Calculated properties

When orthorhombic Au4BiIn2Sb (space group Fmmm) is calculated with WC (remark: doubtful: it includes the strain energy of another functional's geometry), the energy of formation is 0.03 eV per atom.
We ran LDA on rhombohedral F6PbZn (space group R-3) (remark: doubtful: it includes the strain energy of another functional's geometry) and found that its energy of formation is -2.27 eV per atom.
When BaAs2P (space group C2/m) is calculated with LDA, the energy of formation is -0.65 eV per atom.
We ran r²SCAN on rhombohedral zinc germanium dinitride (space group R-3m) (remark: doubtful) and found that its energy of formation is 0.11 eV per atom.